## Nb-doped Σ3 (112)[11̄0] symmetric tilt grain boundary in bcc Mo, most stable site, one solute atom per 0.73 nm²
DFT (r2SCAN) results
shortest Nb-Mo distance from the solute: 2.75 Å
Bader charge of the Nb solute: 0.69 e
Voronoi volume of the Nb solute: 16.6 Å³

## Nb at the coincidence interface of Mo(110) with bcc Ta(110), most stable site, one solute atom per 0.63 nm², matched at 9:8 surface cells, rotated by 19.5°, Ta strained by 1.1% and 1.1%
DFT (r2SCAN) results
remark: an idealized interface, with no sites tried inside the Ta; an atom of the conductor has entered the other material
shortest Nb-Mo distance from the solute: 2.73 Å
Bader charge of the Nb solute: 0.68 e
Hirshfeld magnetic moment of the Nb solute: 0.00 μB
Voronoi volume of the Nb solute: 15.8 Å³